| Formula | System | Theory | Remark | Barrier height from the separately adsorbed reactants [eV] |
|---|---|---|---|---|
| Langmuir–Hinshelwood step cyclo[CCH(O)CHCHCHCH2](a) + O(a) → cyclo[CCH(O)CHCHCHCH](a) + OH(a) over Rh(211) | - | RPBE//rev-vdW-DF2 | - | 1.52 |
| the reaction Si2H6* + F* → SiH3SiH2* + HF* on Mo(110) precovered with 10.7 F per nm² | 1.12 nm² cell | r²SCAN+rVV10//rev-vdW-DF2 | the same calculation in rev-vdW-DF2 missed its lab check on clean surfaces' barriers; the layer rearranges into a higher form than its reference, and a lower one may exist; an adsorbed state may be short-lived; it may split as it lands; the layer has a lower arrangement that the search missed; a lower minimum lies just before the saddle | 0.92 |